Computed values

Task: estimate the r²SCAN result for Zr2Co3Sn2 [R3m].
Answer: occupation n_4d per Zr atom 3.2, occupied Zr 4d band centre relative to E_F -2.43 eV, occupation n_3d per Co atom 7.9, occupied Co 3d band centre relative to E_F -1.98 eV, occupation n_5s per Sn atom 1.3 and occupied Sn 5s band centre relative to E_F -8.37 eV

Task: estimate the r2SCAN+U result for BaAg2PuCl8 [P-1].
Answer: occupation n_4d per Ag atom 9.9, centre of gravity of the occupied Ag 4d states with respect to the top of the valence band -1.97 eV, occupation n_5p per Ba atom 6.0, centre of gravity of the occupied Ba 5p states with respect to the top of the valence band -12.03 eV, occupation n_6d per Pu atom 2.2 and occupation n_5f per Pu atom 4.9